First-principles data

crystal	space group	system	functional	result
hexagonal TaMoS2Te2	P-6m2	neutral native molybdenum interstitial, 24-atom cell, μi = μi(pure element)	rev-vdW-DF2	defect formation energy 1.87 eV
trigonal cesium rubidium titanium fluoride CsRbTiF6	P3m1	-	PET-MAD-S 1.6+D3(BJ) (machine-learned potential)	arithmetic mean of the Voigt and Reuss shear moduli 17.43 GPa; E_VRH 44.15 GPa; second-order elastic constant C11 61.84 GPa; second-order elastic constant C12 24.93 GPa; second-order elastic constant C13 17.17 GPa; second-order elastic constant C33 46.20 GPa
Sn2Si4C3Ge3	P3m1	-	PET-OMAD-S (machine-learned potential)	incompressibility 101 GPa
trigonal Si6Ge5Sn	P3m1	-	GGA-PBE	second-order elastic constant C33 149.4 GPa; second-order elastic constant C44 43.93 GPa; VRH Poisson's ratio 0.225; hardness (Vickers, empirical estimate) 6.935 GPa